Task: estimate the binary-encounter-Bethe (BEB) theory on Hartree-Fock orbitals with an ωB97M-V threshold result for gaseous AlCpCl (name: chloro(cyclopentadienyl)aluminium) (remark: not checked against measurements).
Answer: total electron-impact ionization cross section at 8 eV 0.222 Å², total electron-impact ionization cross section at 10 eV 0.718 Å², total electron-impact ionization cross section at 12 eV 1.71 Å², total electron-impact ionization cross section at 15 eV 3.68 Å², total electron-impact ionization cross section at 20 eV 7.25 Å² and total electron-impact ionization cross section at 30 eV 12.3 Å²

Q: What does binary-encounter-Bethe (BEB) theory on Hartree-Fock orbitals with an ωB97M-V threshold give for gaseous CoCp (name: (cyclopentadienyl)cobalt) (remark: not checked against measurements; Hartree-Fock's electronic state may differ from DFT's)?
A: The total electron-impact ionization cross section at 8 eV is 0.205 Å², the total electron-impact ionization cross section at 10 eV is 0.950 Å², the total electron-impact ionization cross section at 12 eV is 1.74 Å², the total electron-impact ionization cross section at 15 eV is 3.07 Å², the total electron-impact ionization cross section at 20 eV is 5.74 Å² and the total electron-impact ionization cross section at 30 eV is 9.81 Å².

Task: estimate the binary-encounter-Bethe (BEB) theory on Hartree-Fock orbitals with an ωB97M-V threshold result for gaseous GeH2(thf) (name: dihydrido(tetrahydrofuran)germanium) (remark: not checked against measurements).
Answer: total electron-impact ionization cross section at 8 eV 0.0459 Å², total electron-impact ionization cross section at 10 eV 0.831 Å², total electron-impact ionization cross section at 12 eV 1.72 Å², total electron-impact ionization cross section at 15 eV 3.32 Å², total electron-impact ionization cross section at 20 eV 6.52 Å² and total electron-impact ionization cross section at 30 eV 11.3 Å²

Q: What does binary-encounter-Bethe (BEB) theory on Hartree-Fock orbitals with an ωB97M-V threshold give for gaseous Mo(PF3) (name: (trifluorophosphine)molybdenum) (remark: not checked against measurements; Hartree-Fock's electronic state may differ from DFT's; a ground state's spin is unsure)?
A: The total electron-impact ionization cross section at 8 eV is 0.216 Å², the total electron-impact ionization cross section at 10 eV is 0.776 Å², the total electron-impact ionization cross section at 12 eV is 1.61 Å², the total electron-impact ionization cross section at 15 eV is 2.80 Å², the total electron-impact ionization cross section at 20 eV is 4.57 Å² and the total electron-impact ionization cross section at 30 eV is 7.59 Å².

Task: estimate the binary-encounter-Bethe (BEB) theory on Hartree-Fock orbitals with an ωB97M-V threshold result for gaseous LuCl (name: lutetium monochloride) (remark: not checked against measurements; Hartree-Fock's electronic state may differ from DFT's).
Answer: total electron-impact ionization cross section at 8 eV 0.288 Å², total electron-impact ionization cross section at 10 eV 1.09 Å², total electron-impact ionization cross section at 12 eV 1.76 Å², total electron-impact ionization cross section at 15 eV 3.14 Å², total electron-impact ionization cross section at 20 eV 5.01 Å² and total electron-impact ionization cross section at 30 eV 6.93 Å²

Task: estimate the binary-encounter-Bethe (BEB) theory on Hartree-Fock orbitals with an ωB97M-V threshold result for gaseous V(NH2)4 (name: tetraamidovanadium) (remark: not checked against measurements; its ionization threshold is unsure; Hartree-Fock's electronic state may differ from DFT's).
Answer: total electron-impact ionization cross section at 8 eV 0.0472 Å², total electron-impact ionization cross section at 10 eV 0.455 Å², total electron-impact ionization cross section at 12 eV 1.16 Å², total electron-impact ionization cross section at 15 eV 2.54 Å², total electron-impact ionization cross section at 20 eV 5.45 Å² and total electron-impact ionization cross section at 30 eV 9.64 Å²

Q: What does binary-encounter-Bethe (BEB) theory on Hartree-Fock orbitals with an ωB97M-V threshold give for gaseous GeCl (name: chlorogermylidyne radical) (remark: not checked against measurements)?
A: The total electron-impact ionization cross section at 8 eV is 0.126 Å², the total electron-impact ionization cross section at 10 eV is 0.568 Å², the total electron-impact ionization cross section at 12 eV is 0.975 Å², the total electron-impact ionization cross section at 15 eV is 2.16 Å², the total electron-impact ionization cross section at 20 eV is 3.95 Å² and the total electron-impact ionization cross section at 30 eV is 6.02 Å².

Q: What does binary-encounter-Bethe (BEB) theory on Hartree-Fock orbitals with an ωB97M-V threshold give for gaseous Ru(N2) (name: (dinitrogen)ruthenium) (remark: not checked against measurements; Hartree-Fock's electronic state may differ from DFT's)?
A: The total electron-impact ionization cross section at 8 eV is 0.174 Å², the total electron-impact ionization cross section at 10 eV is 1.02 Å², the total electron-impact ionization cross section at 12 eV is 2.06 Å², the total electron-impact ionization cross section at 15 eV is 3.37 Å², the total electron-impact ionization cross section at 20 eV is 5.25 Å² and the total electron-impact ionization cross section at 30 eV is 7.84 Å².

Task: estimate the binary-encounter-Bethe (BEB) theory on Hartree-Fock orbitals with an ωB97M-V threshold result for gaseous SnMe2(SiH3) (name: dimethyl(silyl)tin) (remark: not checked against measurements).
Answer: total electron-impact ionization cross section at 8 eV 0.189 Å², total electron-impact ionization cross section at 10 eV 0.679 Å², total electron-impact ionization cross section at 12 eV 1.59 Å², total electron-impact ionization cross section at 15 eV 3.29 Å², total electron-impact ionization cross section at 20 eV 6.99 Å² and total electron-impact ionization cross section at 30 eV 11.7 Å²

Q: What does binary-encounter-Bethe (BEB) theory on Hartree-Fock orbitals with an ωB97M-V threshold give for gaseous GeMe2(vinyl) (name: dimethyl(vinyl)germanium) (remark: not checked against measurements)?
A: The total electron-impact ionization cross section at 8 eV is 0.192 Å², the total electron-impact ionization cross section at 10 eV is 0.602 Å², the total electron-impact ionization cross section at 12 eV is 1.27 Å², the total electron-impact ionization cross section at 15 eV is 2.71 Å², the total electron-impact ionization cross section at 20 eV is 5.97 Å² and the total electron-impact ionization cross section at 30 eV is 10.5 Å².

Task: estimate the binary-encounter-Bethe (BEB) theory on Hartree-Fock orbitals with an ωB97M-V threshold result for gaseous SnMe3(NMe2) (name: (dimethylamido)trimethyltin) (remark: not checked against measurements).
Answer: total electron-impact ionization cross section at 8 eV 0.0805 Å², total electron-impact ionization cross section at 10 eV 0.525 Å², total electron-impact ionization cross section at 12 eV 1.25 Å², total electron-impact ionization cross section at 15 eV 2.91 Å², total electron-impact ionization cross section at 20 eV 7.67 Å² and total electron-impact ionization cross section at 30 eV 14.4 Å²

Q: What does binary-encounter-Bethe (BEB) theory on Hartree-Fock orbitals with an ωB97M-V threshold give for gaseous Si(OMe)2(OEt) (name: ethoxodimethoxosilicon) (remark: not checked against measurements)?
A: The total electron-impact ionization cross section at 8 eV is 0.0718 Å², the total electron-impact ionization cross section at 10 eV is 0.342 Å², the total electron-impact ionization cross section at 12 eV is 0.580 Å², the total electron-impact ionization cross section at 15 eV is 1.72 Å², the total electron-impact ionization cross section at 20 eV is 4.99 Å² and the total electron-impact ionization cross section at 30 eV is 10.7 Å².